Simulation summary

PBE gives trigonal ordered CuS0.5Se0.5 (#156) a lattice parameter along the a axis of 3.885 Å and a lattice parameter c of 17.12 Å. PBE gives In5NP2As2 (R3m) a lattice parameter along the a axis of 4.156 Å, a lattice parameter c of 51.13 Å, a ρ of 5.210 g cm⁻³, a mean nearest-neighbour distance of 2.489 Å and a shortest interatomic contact of 2.188 Å. In experiments on GaN (P63mc), a = 3.189, c = 5.185 Å (wurtzite, 298 K). PBE predicts that wurtzite GaN (P63mc) has a lattice parameter along the a axis of 3.219 Å and a lattice parameter c of 5.244 Å. Experimentally, unstrained NaBeSb (Ni2In type, P63/mmc) has a = 4.144, c = 9.32 Å (X-ray diffraction). PBEsol predicts that hexagonal NaBeSb (#194) (under -1.6% of biaxial strain in the (0001) plane) has a lattice parameter along the a axis of 4.074 Å and a lattice parameter c of 9.240 Å. PBE gives In_Tl in hexagonal Sr2TlAsI2 (#187) (under +0.75% of biaxial strain in the (0001) plane (on the ordered crystal's own axes), 1 in 4) a lattice parameter along the a axis of 4.601 Å, a lattice parameter c of 12.90 Å, a ⟨dNN⟩ (dopant site, 6-fold coordination) of 3.537 Å and an atomic volume change ΔΩ/Ω0 of -0.084 %. PBE+D3(BJ) gives trigonal WSeTe (#156) a lattice parameter along the a axis of 3.380 Å and a lattice parameter c of 26.50 Å. PBEsol predicts that TiNF (I41md) has a lattice parameter along the a axis of 3.858 Å and a lattice parameter c of 9.884 Å. PBEsol predicts that N substituting for C (site 5 of 5) in W2Si3C5 (P3m1) (6.67% N) (remark: doubtful: the cells may differ in a second way, such as a distortion that only some of them made, so their differences needn't come from the stated change) has a lattice parameter along the a axis of 3.081 Å, a lattice parameter c of 13.66 Å, a ⟨dNN⟩ (dopant site, 4-fold coordination) of 1.994 Å and an atomic volume change ΔΩ/Ω0 of -0.565 %. PBEsol predicts that trigonal In2AlSb3 (#156) has a lattice parameter along the a axis of 4.529 Å and a lattice parameter c of 11.07 Å. r²SCAN gives orthorhombic Li2Mg (#63) (remark: doubtful) a lattice parameter along the a axis of 4.907 Å. PBE gives HfZrC2 (R-3m) a lattice parameter along the a axis of 3.309 Å and a lattice parameter c of 16.20 Å. PBEsol gives Pb_Tl in rhombohedral TlPF6 (#166) (1 in 4) a lattice parameter along the a axis of 5.433 Å, a lattice parameter c of 14.31 Å, a ⟨dNN⟩ (dopant site, 12-fold coordination) of 3.081 Å and an atomic volume change ΔΩ/Ω0 of -0.153 %. PBE predicts that Ti_Ta (site 3 of 3) in monoclinic Ta5NbC6 (#10) (1 in 10) has a lattice parameter along the a axis of 5.476 Å, a lattice constant b of 3.161 Å, a lattice parameter c of 7.735 Å, a ⟨dNN⟩ (dopant site, 6-fold coordination) of 2.219 Å and an atomic volume change ΔΩ/Ω0 of -0.696 %. PBE gives a Bi dopant on an Ir site in alpha-sodium iridate (dopant: Bi, 25%) a lattice parameter along the a axis of 5.648 Å, a lattice constant b of 9.761 Å, a lattice parameter c of 5.703 Å, a ⟨dNN⟩ (dopant site, 6-fold coordination) of 2.272 Å and an atomic volume change ΔΩ/Ω0 of 5.101 %. r²SCAN gives O_N (site 1 of 4) in trigonal Ti3Mo3C2N4 (#156) (25% O) a lattice parameter along the a axis of 2.905 Å, a lattice parameter c of 16.57 Å, a ⟨dNN⟩ (dopant site, 6-fold coordination) of 2.184 Å and an atomic volume change ΔΩ/Ω0 of -0.108 %. PBEsol gives Sc2InAl2N5 (R-3m) a lattice parameter along the a axis of 3.087 Å and a lattice parameter c of 37.50 Å.